Calculated properties

| Compound | Symmetry | Case | Theory | Remark | Result |
|---|---|---|---|---|---|
| CuHoS2 | Pnma | copper on the holmium site, at the defect's most favorable μ limit | r²SCAN with HSE06 band edges | further charges may be stable | formation energy in the -1 charge state with the Fermi level at the valence band maximum 1.71 eV; formation energy in the -2 charge state with the Fermi level at the valence band maximum 2.78 eV |
| tetrabasic lead sulfate (Pb<sub>5</sub>O<sub>8</sub>S) | - | thallium dopant on a lead site (Tl<sub>Pb</sub>), atomic position 4e: 0.38, 0.06, 0.62 | HSE06 | - | transition level ε(+/-) measured from the VBM 0.88 eV; transition level ε(+/-) measured down from the CBM 2.57 eV |
| PdRb<sub>3</sub>H<sub>5</sub> | P4/mbm, #127 | palladium vacancy (V<sub>Pd</sub>), in equilibrium with the competing phases the host would decompose into | r²SCAN with HSE06 band edges | - | midgap formation energy 1.77 eV |
| GaPt<sub>2</sub>Zr<sub>2</sub>Sb | I-42d, #122 | germanium dopant on an antimony site (Ge<sub>Sb</sub>) | r²SCAN with HSE06 band edges | - | transition level ε(0/-) measured from the VBM 0.04 eV; transition level ε(0/-) measured down from the CBM 1.36 eV |
| Ca3ScAl8 | R3m | (01-12) surface, ending in half a plane of Ca over 6 Al | r2SCAN | - | electron work function 2.45 eV |
| B2 AuSc | - | neutral gold vacancy (V<sub>Au</sub>), Au-rich regime | r2SCAN | - | E<sub>f</sub> 2.02 eV |
| CaF2 | Fm-3m | La on Ca's site next to O on F's site | HSE06 | the host may rearrange around La_Ca–O_F(-2); shallow levels aren't counted | q<sub>min</sub> (most negative stable charge) -2 e |
| SrGeTeO<sub>6</sub> | P312, #149 | antimony dopant on a germanium site (Sb<sub>Ge</sub>) | r²SCAN with HSE06 band edges | further charges may be stable | number of unpaired spins in charge state +1 0.00; number of unpaired spins in charge state 0 1 |
| chalcopyrite SnCdP<sub>2</sub> | - | iron dopant on a tin site (Fe<sub>Sn</sub>) | r²SCAN+rVV10 with HSE06 band edges | - | number of unpaired spins in charge state +1 1; number of unpaired spins in charge state 0 4; number of unpaired spins in charge state -1 5 |
| Zn<sub>3</sub>HgSe<sub>4</sub> | Pmn2<sub>1</sub>, #31 | antisite zinc on the mercury sublattice (Zn<sub>Hg</sub>), under the most favorable growth conditions for the defect | r²SCAN+rVV10 with HSE06 band edges | - | formation energy in the 0 charge state with the Fermi level at the valence band maximum 0.01 eV |
| Ba2PtO3 | Immm | (110) surface, ending in half a plane of O over Ba2PtO2, from the bulk band edges | r2SCAN | - | ionization potential (IP) 3.62 eV |
| Al<sub>3</sub>Ba<sub>3</sub>As<sub>5</sub> | R-3c, #167 | potassium dopant on a barium site (K<sub>Ba</sub>), 12c (0, 0, 0.1) | r²SCAN+rVV10 with HSE06 band edges | - | number of unpaired spins in charge state 0 1; number of unpaired spins in charge state -1 0.00 |
| IrSb2 | P21/c | interstitial H | r²SCAN with HSE06 band edges | further charges may be stable | zero-phonon line energy E<sub>ZPL</sub> for capture of a hole by the defect with charge -1 0.55 eV; E<sub>rel</sub> (h⁺ capture at q = -1) 0.14 eV; mean phonon energy ħω for hole capture at q = -1 15 meV; lower bound on the Huang–Rhys factor S for hole capture in charge state -1 9.5; classical activation energy for non-radiative capture of a hole by the defect with charge -1 0.28 eV; vertical emission energy for radiative hole capture by the -1 state 0.41 eV |
| NdAg2Ge2 | I4/mmm | (103) surface, ending in Ag over Ge | r2SCAN | - | mean in-plane tensile surface stress 1.0 N/m |
| InSc<sub>6</sub>S<sub>3</sub> | P2<sub>1</sub>/m, #11 | (10-2) surface, ScIn termination above Sc<sub>4</sub>S | r2SCAN | - | surface energy γ 0.98 J/m^2 |
| BeGeN<sub>2</sub> | I-42d, #122 | beryllium vacancy (V<sub>Be</sub>) | r²SCAN with HSE06 band edges | - | transition level ε(3+/2+) measured from the VBM 0.15 eV; transition level ε(3+/2+) measured down from the CBM 4.31 eV; transition level ε(2+/+) measured from the VBM 0.44 eV; transition level ε(2+/+) measured down from the CBM 4.02 eV; transition level ε(+/0) measured from the VBM 1.01 eV; transition level ε(+/0) measured down from the CBM 3.45 eV |
| CaNi<sub>2</sub>O<sub>5</sub> | Pmmn, #59 | (011) surface, O termination above Ni (out of NiO), O and NiO, from the bulk band edges | HSE06 | - | ionization potential (IP) 6.50 eV |
| Ti<sub>2</sub>CuS<sub>4</sub> | R-3m, #166 | (0001) surface, a half-occupied layer of Ti termination above Cu and 4 S | r2SCAN | - | mean in-plane tensile surface stress -1.1 N/m |
| MnCo<sub>2</sub>Ge | Fm-3m, #225 | (110) surface, MnCo2Ge termination above MnCo2Ge | r2SCAN | - | change in distance of the outermost Co atoms from the slab midplane on relaxation 0.01 angstrom; change in distance of the outermost Mn atoms from the slab midplane on relaxation 0.03 angstrom; change in distance of the outermost Ge atoms from the slab midplane on relaxation -0.01 angstrom |
| thenardite-type Ag<sub>2</sub>SO<sub>4</sub> | - | fluorine dopant on an oxygen site (F<sub>O</sub>) | DD-RSH-CAM | - | transition level ε(+/-) measured from the VBM 3.68 eV; transition level ε(+/-) measured down from the CBM 1.36 eV |
| Cd<sub>2</sub>SeS | P3m1, #156 | (10-10) surface, CdS termination above CdSe, from the bulk band edges | r²SCAN+rVV10 | - | ionization potential (IP) 6.01 eV |
| CrBeCe<sub>3</sub>S<sub>7</sub> | P6<sub>3</sub>, #173 | (11-20) surface, Ce termination above CeS<sub>2</sub>, 2 S, Ce and 2 S | r2SCAN | - | mean in-plane tensile surface stress 0.3 N/m |
| alpha-quartz SiO<sub>2</sub> | - | magnesium-tin pair (Mg<sub>Si</sub>–Sn<sub>Si</sub>) | HSE06 | the host may rearrange around Mg_Si–Sn_Si(+2) | net magnetic moment of the defect with charge +2 2 Bohr magnetons |
| Cr<sub>0.5</sub>Zr<sub>0.5</sub>B<sub>2</sub> | P6/mmm, #191 | random substitutional alloy | r2SCAN | - | formation enthalpy -0.60 eV per atom |
| Zr3Ru4Sb | R-3m | (0001) surface, ending in half a plane of Sb over Ru | r2SCAN | - | site-projected magnetic moment of the outermost Ru atoms 0.00 Bohr magnetons |
| Ag2P3 | C2/m | O on P's site, site 4i at 0.32 0 0.03, in the growth that favours it most | r²SCAN with HSE06 band edges | - | formation energy in the +1 charge state with the Fermi level at the valence band maximum 1.94 eV; formation energy in the -1 charge state with the Fermi level at the valence band maximum 3.09 eV |
| Ga<sub>3</sub>Pd<sub>2</sub>La | P6/mmm, #191 | (10-11) surface, a half-occupied layer of Pd termination above LaGa<sub>2</sub> | r2SCAN | - | electron work function 3.64 eV |
| Al<sub>2</sub>Ca<sub>3</sub>Ge<sub>2</sub> | Immm, #71 | neutral germanium vacancy (V<sub>Ge</sub>), Ge-rich regime | r2SCAN | - | E<sub>f</sub> 2.93 eV |
| Hf<sub>0.9</sub>Zr<sub>0.1</sub>O<sub>2</sub> | Pbca, #61 | random substitutional alloy | r2SCAN | - | volume 11.1 Å³/atom |
| Mo<sub>3</sub>WS<sub>8</sub> | P-6m2, #187 | (0001) surface, S termination above Mo, S, S, Mo, S, S and W, from the bulk band edges | r²SCAN+rVV10 | - | ionization potential (IP) 5.43 eV |
| Zn<sub>4</sub>MnZr<sub>5</sub> | P4/mmm, #123 | (001) surface, Zn termination above Zr, Zn, Zr, Zn, Zr and Zn | r2SCAN | - | electron work function 4.21 eV |
| Ba3CoRu2O9 | Cmcm | (010) surface, ending in half a plane of Ba2Co2 over O, from the bulk band edges | r²SCAN+U | - | EA 2.79 eV |